First-principles data

crystal & symmetry & system & theory & lowest optical-branch frequency at the BZ center (negative for an imaginary mode) [cm⁻¹] \\
\hline
trigonal MgAu2ZnSn & P3m1 & keeping the MgAu2ZnAl lattice & DFT (PBEsol) & 48.34 \\
trigonal Nb2CuCS2 & P3m1 & (11-20) plane strained biaxially by -1.5%, remaining dimensions unchanged & DFT (PBEsol) & 102.9 \\
MgCd2ZnS4 & R3m & - & DFT (r2SCAN) & 35.46 \\
W3VSi2C6 & P3m1 & - & DFT (r2SCAN) & 40.33 \\